DFT results

With HSE06, we obtain for Y2Co2SnSiC (Cm) a calculated band gap of 0.0 eV. Calculations on TlPbSeI (R3m) with r2SCAN+rVV10 yield a calculated band gap of 1.1 eV. With HSE06, we obtain for Tm₃Au₃Sb₄ (I-43d) (remark: 4f levels left out) a calculated band gap of 1.0 eV. Calculations on K3Y2BiO6 (C2/m) with HSE06 yield a calculated band gap of 4.3 eV.